First-principles data

Task: estimate the transition-state theory on RPBE//r2SCAN+rVV10 result for the reaction SnH4(g) → SnH3* + H* (dissociative adsorption) at two bonded surface atoms (bare Si and bare Si) on otherwise H-covered Si(110) (1.25 nm² cell) (remark: r2SCAN+rVV10 missed its lab check on barriers).
Answer: log10 of the reaction rate per free site in s⁻¹ from the gas at 1 Torr and 400 °C 1.1, log10 of the reaction rate per free site in s⁻¹ from the gas at 1 Torr and 600 °C 1.4, log10 of the reaction rate per free site in s⁻¹ from the gas at 1 Torr and 800 °C 1.6 and log10 of the reaction rate per free site in s⁻¹ from the gas at 1 Torr and 1000 °C 1.8